Calculated properties

Ag4Cu3Al (space group R3m); DFT (PBEsol); density of states within about 0.2 eV of the Fermi level 0.290 states/eV per atom; shear modulus (Hill average) 42.20 GPa; Young's modulus (Hill average) 114.1 GPa; elastic constant C11 196.1 GPa; elastic constant C12 100.4 GPa; elastic constant C13 87.55 GPa
BaTiAsPO8 (space group P3); HSE12s; median energy of the optical transitions 11.39 eV